Simulation summary

amorphous Hf25.2La7.3Ti2.1O65.5 / r²SCAN+rVV10 (remark: a learned potential made the glass) / harmonic vibrational heat capacity per unit mass at 100 K: 0.127 kJ/(kg K) / harmonic vibrational heat capacity per unit mass at 150 K: 0.186 kJ/(kg K) / harmonic vibrational heat capacity per unit mass at 200 K: 0.231 kJ/(kg K) / harmonic vibrational heat capacity per unit mass at 250 K: 0.265 kJ/(kg K) / harmonic vibrational heat capacity per unit mass at 300 K: 0.289 kJ/(kg K) / harmonic vibrational heat capacity per unit mass at 400 K: 0.320 kJ/(kg K)
amorphous Zr29Hf3.5La2.1O60.2N5.2 / r²SCAN+rVV10 (remark: a learned potential made the glass) / harmonic vibrational heat capacity per unit mass at 100 K: 0.164 kJ/(kg K) / harmonic vibrational heat capacity per unit mass at 150 K: 0.255 kJ/(kg K) / harmonic vibrational heat capacity per unit mass at 200 K: 0.326 kJ/(kg K) / harmonic vibrational heat capacity per unit mass at 250 K: 0.378 kJ/(kg K) / harmonic vibrational heat capacity per unit mass at 300 K: 0.415 kJ/(kg K) / harmonic vibrational heat capacity per unit mass at 400 K: 0.461 kJ/(kg K)
amorphous GeTeSe (atomic ratio Ge:Te:Se = 48:29:23) / r²SCAN+rVV10 (remark: a learned potential made the glass) / harmonic vibrational heat capacity per unit mass at 500 K: 0.273 kJ/(kg K) / harmonic vibrational heat capacity per unit mass at 600 K: 0.274 kJ/(kg K)
amorphous GeSiSe (atomic ratio Ge:Si:Se = 43:20:37) / r²SCAN+rVV10 (remark: a learned potential made the glass) / harmonic vibrational heat capacity per unit mass at 500 K: 0.365 kJ/(kg K) / harmonic vibrational heat capacity per unit mass at 600 K: 0.369 kJ/(kg K)
amorphous Si24.1Al5.9Zr5.1B4.4O33.2N27.2 / r²SCAN+rVV10 (remark: a learned potential made the glass) / harmonic vibrational heat capacity per unit mass at 500 K: 0.868 kJ/(kg K) / harmonic vibrational heat capacity per unit mass at 600 K: 0.926 kJ/(kg K)
amorphous GeSiSbTe (atomic ratio Ge:Si:Sb:Te = 22:20:28:30) / r²SCAN+rVV10 (remark: a learned potential made the glass) / harmonic vibrational heat capacity per unit mass at 500 K: 0.259 kJ/(kg K) / harmonic vibrational heat capacity per unit mass at 600 K: 0.261 kJ/(kg K)
amorphous GeSe (atomic ratio Ge:Se = 31:69) / r²SCAN+rVV10 (remark: a learned potential made the glass) / harmonic vibrational heat capacity per unit mass at 100 K: 0.215 kJ/(kg K) / harmonic vibrational heat capacity per unit mass at 150 K: 0.261 kJ/(kg K) / harmonic vibrational heat capacity per unit mass at 200 K: 0.284 kJ/(kg K) / harmonic vibrational heat capacity per unit mass at 250 K: 0.297 kJ/(kg K) / harmonic vibrational heat capacity per unit mass at 300 K: 0.305 kJ/(kg K) / harmonic vibrational heat capacity per unit mass at 400 K: 0.313 kJ/(kg K)
amorphous Sn22.6Hf6.2In5.5O65.8 / r²SCAN+rVV10 (remark: a learned potential made the glass) / harmonic vibrational heat capacity per unit mass at 100 K: 0.144 kJ/(kg K) / harmonic vibrational heat capacity per unit mass at 150 K: 0.216 kJ/(kg K) / harmonic vibrational heat capacity per unit mass at 200 K: 0.273 kJ/(kg K) / harmonic vibrational heat capacity per unit mass at 250 K: 0.315 kJ/(kg K) / harmonic vibrational heat capacity per unit mass at 300 K: 0.346 kJ/(kg K) / harmonic vibrational heat capacity per unit mass at 400 K: 0.386 kJ/(kg K)
amorphous Ta90Ti10 oxide / r²SCAN+rVV10 (remark: a learned potential made the glass) / harmonic vibrational heat capacity per unit mass at 500 K: 0.366 kJ/(kg K) / harmonic vibrational heat capacity per unit mass at 600 K: 0.379 kJ/(kg K)
amorphous GeSbSe (atomic ratio Ge:Sb:Se = 9:16:75) / r²SCAN+rVV10 (remark: a learned potential made the glass) / harmonic vibrational heat capacity per unit mass at 500 K: 0.288 kJ/(kg K) / harmonic vibrational heat capacity per unit mass at 600 K: 0.289 kJ/(kg K)
amorphous In62Al16Ga15Sn7 oxide / r²SCAN+rVV10 (remark: a learned potential made the glass) / harmonic vibrational heat capacity per unit mass at 100 K: 0.172 kJ/(kg K) / harmonic vibrational heat capacity per unit mass at 150 K: 0.255 kJ/(kg K) / harmonic vibrational heat capacity per unit mass at 200 K: 0.320 kJ/(kg K) / harmonic vibrational heat capacity per unit mass at 250 K: 0.369 kJ/(kg K) / harmonic vibrational heat capacity per unit mass at 300 K: 0.405 kJ/(kg K) / harmonic vibrational heat capacity per unit mass at 400 K: 0.451 kJ/(kg K)
amorphous Al27.7Ta8.8O63.5 / r²SCAN+rVV10 (remark: a learned potential made the glass) / harmonic vibrational heat capacity per unit mass at 500 K: 0.628 kJ/(kg K) / harmonic vibrational heat capacity per unit mass at 600 K: 0.659 kJ/(kg K)